First-principles data

When YIr₂(110) deposited on RbTmO₂(10-14) is calculated with r²SCAN+rVV10 (remark: this method failed a lab check: work of separation), the work of separation W_sep is 1.75 J m⁻².

We ran r²SCAN+rVV10 on Ra(111) deposited on Bi₂Te₃(0001) (remark: this method failed a lab check: work of separation) and found that its work of separation W_sep is 2.36 J m⁻².